{"formula": "amorphous InGaZnO4 surface with 6.9 OH groups per nm²", "case": "band of the O-H stretch of weakly hydrogen-bonded OH bonded to two Zn (one mode per cell) at the reacting site after the step O-H* + MoO2Cl2 → O-MoO2Cl* + HCl, 1.2 nm² supercell", "xc": "rev-vdW-DF2", "remark": "one small patch, and a learned potential made the glass; the product may have lower forms", "bond length averaged over the stretching bonds [Å]": 0.977}
{"formula": "α-cristobalite SiO2(101) surface with 4.9 single silanol groups per nm²", "case": "band of the O-H stretch of hydrogen-bonded OH bonded to Si (the higher in wavenumber of 2 such; one mode per cell) at the reacting site before the step Zr-O-H* + HfCl4 → Zr-O-HfCl3* + HCl (earlier: ZrCl4 binds at O-H and loses Cl as HCl, then H2O replaces the grafted group's Cl with OH, releasing HCl (three times)), 1.6 nm² supercell", "xc": "r2SCAN+rVV10", "bond length averaged over the stretching bonds [Å]": 0.982, "k_∥ (Cartesian, interatomic, along the bond) [eV/Å²]": 40.1, "d(H···O) [Å]": 1.78}
{"formula": "Si(100)-(2×1):H,OH (one of each per dimer, OH at the same end of every dimer in a row)", "case": "band of the Mo-Cl stretch of Cl bonded to Mo (mixed with the skeletal bend at Mo bonded to Cl and three O; one mode per cell) at the reacting site before the step O-H* + O-MoO2Cl* → (O)2MoO2* + HCl (earlier: MoO2Cl2 binds at O-H and loses Cl as HCl), 1.2 nm² supercell", "xc": "rev-vdW-DF2", "bond length averaged over the stretching bonds [Å]": 2.263}
{"formula": "bare α-Al2O3(0001)", "case": "band of the symmetric C-H stretch of CH3 bonded to N (2 modes per cell) at the reacting site after the step SiMe2(NMe2)2 → SiMe2(NMe2)* + NMe2*, 1.4 nm² cell", "xc": "rev-vdW-DF2", "remark": "other bonds also changed, which the equation doesn't show; the product may have lower forms", "bond length averaged over the stretching bonds [Å]": 1.103}
{"formula": "β-Si3N4(0001) surface terminated with 6.0 NH2 and 6.0 NH per nm²", "case": "band of the free N-H stretch of hydrogen-bonded NH2 bonded to Hf and Si (one mode per cell) at the reacting site before the step N-HfCl(NH2)2* + NH3 → N-Hf(NH2)3* + HCl (earlier: HfCl4 binds at N-H and loses Cl as HCl, then NH3 replaces the grafted group's Cl with NH2, releasing HCl (twice)), 1.5 nm² supercell", "xc": "rev-vdW-DF2", "bond length averaged over the stretching bonds [Å]": 1.029}
{"formula": "GaN(0001) with H2O on one quarter of the topmost Ga atoms and OH on all the others", "case": "band of the O-H stretch of weakly hydrogen-bonded OH bonded to Ga (the higher in wavenumber of 2 such; one mode per cell), 1.0 nm² supercell", "xc": "rev-vdW-DF2", "remark": "the slab has an unscreened polarization field", "bond length averaged over the stretching bonds [Å]": 0.974}
{"formula": "monoclinic HfO2(001) surface after amination, with 3.8 bridging NH2 per nm² and 3.8 bridging OH per nm²", "case": "band of the symmetric Hf-N stretch of NH bonded to two Hf and Mo (mixed with the antisymmetric Hf-O stretch of O bonded to two Hf and Mo; one mode per cell) at the reacting site after the step N-H* + MoO2Cl2 → N-MoO2Cl* + HCl, 1.1 nm² supercell", "xc": "r2SCAN+rVV10", "remark": "the product may have lower forms", "bond length averaged over the stretching bonds [Å]": 2.200, "k_∥ (Cartesian, interatomic, along the bond) [eV/Å²]": 5.4}
{"formula": "pristine Co(0001)", "case": "band of the antisymmetric Co-O stretch of O bonded to three Co (2 modes per cell) at the reacting site after the step MoO2Cl2 → MoOCl2* + O*, 0.8 nm² supercell", "xc": "PBEsol", "remark": "the product may have lower forms", "bond length averaged over the stretching bonds [Å]": 1.830}
{"formula": "otherwise Cl-covered Ge(001)-2×1", "case": "band of the Ge-H stretch of GeH bonded to three Ge (one mode per cell) at the reacting site after the step SiH4(g) → SiH3* + H* (at the two atoms of one dimer (bare Ge and bare Ge)), 2.6 nm² cell", "xc": "r2SCAN+rVV10", "remark": "the product may have lower forms", "bond length averaged over the stretching bonds [Å]": 1.535, "k_∥ (Cartesian, interatomic, along the bond) [eV/Å²]": 15.7}
{"formula": "pristine Ru(0001)", "case": "band of the antisymmetric C-H stretch of CH3 bonded to In (4 modes per cell) at the reacting site after the step InMe3 → InMe2* + Me*, 1.0 nm² supercell", "xc": "r2SCAN+rVV10", "remark": "the product may have lower forms", "bond length averaged over the stretching bonds [Å]": 1.092, "k_∥ (Cartesian, interatomic, along the bond) [eV/Å²]": 30.8}
{"formula": "pristine Ir(111)", "case": "band of the antisymmetric Si-C stretch of CH3 bonded to Si (mixed with the rock of CH3 bonded to Si; 2 modes per cell) at the reacting site after the step SiHMe3 → SiMe3* + H*, 1.0 nm² supercell", "xc": "r2SCAN+rVV10", "remark": "the product may have lower forms", "bond length averaged over the stretching bonds [Å]": 1.881, "k_∥ (Cartesian, interatomic, along the bond) [eV/Å²]": 13.5, "proportion of the band due to the named motion [%]": 52}
{"formula": "TiN(111), with a full layer of O in the places of the next N", "case": "band of the symmetric Ti-O stretch of O bonded to three Ti (the lower in wavenumber of 2 such; 11 modes per cell), 0.9 nm² supercell", "xc": "PBEsol", "remark": "an idealized termination", "bond length averaged over the stretching bonds [Å]": 1.958}
{"formula": "NH2/H-terminated AlN(10-10) (one NH2 on each surface Al, one H on each surface N)", "case": "band of the N-H stretch of NH bonded to three Al (one mode per cell) at the reacting site before the step N-H* + N-Hf(NH2)3* → (N)2Hf(NH2)2* + NH3 (earlier: HfCl4 binds at N-H and loses Cl as HCl, then NH3 replaces the grafted group's Cl with NH2, releasing HCl (three times)), 0.9 nm² supercell", "xc": "r2SCAN+rVV10", "bond length averaged over the stretching bonds [Å]": 1.023, "k_∥ (Cartesian, interatomic, along the bond) [eV/Å²]": 38.5}
{"formula": "pristine Rh(111)", "case": "band of the symmetric N-C stretch of CH3 bonded to N (one mode per cell) at the reacting site before the step NMe2* + H* → HNMe2 (earlier: HNMe2 dissociates at a bond to H), 1.0 nm² supercell", "xc": "r2SCAN+rVV10", "bond length averaged over the stretching bonds [Å]": 1.466, "k_∥ (Cartesian, interatomic, along the bond) [eV/Å²]": 17.9}
{"formula": "4H-SiC(0001) with one Si–H bond at every outermost Si atom", "case": "band of the symmetric Hf-N stretch of N bonded to two C and Hf (mixed with the rock of CH3 bonded to N; symmetric N-C stretch of CH3 bonded to N; one mode per cell) at the reacting site after the step Si-H* + Hf(NMe2)4 → Si-Hf(NMe2)3* + HNMe2, 1.0 nm² supercell", "xc": "rev-vdW-DF2", "remark": "the product may have lower forms", "bond length averaged over the stretching bonds [Å]": 2.031}
{"formula": "Si0.5Ge0.5(100) surface with OH on the dimer Si and H on the dimer Ge, in a zigzag pattern along each row", "case": "band of the O-H stretch of OH bonded to Si (one mode per cell) at the reacting site after the step O-H* + Hf(NMe2)4 → O-Hf(NMe2)3* + HNMe2, 1.2 nm² supercell", "xc": "PBEsol", "remark": "one random arrangement of the alloy; the product may have lower forms", "bond length averaged over the stretching bonds [Å]": 0.976}